Computed values

* Al3AsP2 [P6_3mc]: PBEsol (remark: without LO-TO splitting) highest phonon wavenumber at q = 0 (without LO–TO splitting) 466 cm⁻¹